First-principles data

Compound & System & Theory & Result \\
\hline
ZrSnSe4 & sheet, on the lattice of ZrSnS4 & PBE & frequency of the lowest Γ-point optical mode (negative values denote imaginary frequencies) 26.76 1/cm \\
CaF2-type CoSi2 & - & vdW-DF2 & electronic density of states near the Fermi level (within about 0.2 eV) 0.401 states/eV per atom; avg. Fermi velocity v_F 6.745 10⁵ m/s \\